Computed values

Compound & Case & Functional & Remark & Quadrupole coupling C_Q of ¹⁷O [MHz] & Field-gradient asymmetry η \\
\hline
InGaZnO4 (amorphous, quench rate = 3 K/ps) & O atom (bonded to 2 In, 1 Ga and 1 Zn; 3.08 Å from the defect) at an O vacancy holding two H (charge 0; as two H on metals; the missing O was bonded to 1 In, 1 Ga and 2 Zn; nearest metals Ga at 1.9 Å, Zn at 2.2 Å, In at 2.4 Å, Zn at 2.5 Å and Ga at 3.5 Å) & r2SCAN & such values missed their lab check; a learned potential made the glass & -2.37 & 0.74 \\